{"compound": "CuPt-ordered InAs0.5Sb0.5", "method": "RPA@r2SCAN", "formation energy [eV/atom]": -0.2}
{"compound": "Mn2IrRh2PtAl2", "space_group": "P-4m2", "method": "DFT-PBEsol", "formation energy [eV/atom]": -0.6}
{"compound": "V2MnRu3", "space_group": "P4/mmm", "method": "WC", "remark": "not the ground state", "formation energy [eV/atom]": -0.1}
{"compound": "Cd6Be2Se5Te3", "space_group": "P3m1", "method": "DFT-PBEsol", "formation energy [eV/atom]": -0.4}